Calculated properties

| Formula | Space group | System | Method | Calculated VBM–CBM gap [eV] | lab value |
|---|---|---|---|---|---|
| cubic aluminium antimonide | - | - | GW (G0W0@LDA) | 1.62 | band gap = 1.6 eV (300 K) |
| ordered Hf0.75Zr0.25S2 | C2/m | +2% uniaxial strain parallel to [001] | HSE06@PBE | 1.71 | - |